First-principles data

[r²SCAN] RuCoAl2 (space group P4/mmm), -1.6% biaxial strain in the (001) plane: lowest zone-centre optic mode frequency (negative when imaginary) = 193.6 cm^-1
[GGA-PBEsol] rhombohedral YHg (space group R-3m, #166): B_0 = 62 GPa
[r²SCAN] AgMg2GaS4 (space group Pmn21): effective mass of electrons = 0.24 mₑ
[GGA-PBE] tetragonal LaPt2Si2 (space group P4/nmm, #129): electronic density of states near the Fermi level (within about 0.2 eV) = 0.524 states/eV per atom